Computed values

Calculations on the (11-20) surface of CdHgO2 (space group R-3m) (7.0 Å film) with HSE06 yield an E_surf of 0.40 J/m^2.
With rVV10, we obtain for a sheet of ScHf3Te8 (space group C2/m) (2 layers) a cleaving energy of 0.42 J/m^2.